crystal; space group; functional; remark; result
strontium manganese iron oxide (Sr₂MnFeO₄); I4̄2m; r2SCAN+U+rVV10; -; net moment 0.00 μB per atom
BaNi3As3; Pm-3n; r2SCAN meta-GGA; -; net moment 0.00 μB per atom
La2PtO2; P-3m1; HSE06 hybrid DFT; -; theoretical band gap 1.98 eV
lutetium copper zinc sulfide (LuCu₃ZnS₄); Cc; r2SCAN meta-GGA; -; energy of formation -0.91 eV per atom
nickel molybdenum oxide (NiMo₂O₇); R3̄; r2SCAN+U; the magnetic order is undecided; lead of parallel spins over the best other order 0.0 meV per magnetic atom
3R-Ta₂CS₂; -; r2SCAN+D3; -; energy of formation -1.03 eV per atom
lithium manganese fluoride (LiMnF₃); Pm3̄m; r2SCAN meta-GGA; -; theoretical least direct gap 4.39 eV
sodium copper arsenide (Na₂CuAs); Cmcm; HSE06 hybrid DFT; -; theoretical band gap 1.28 eV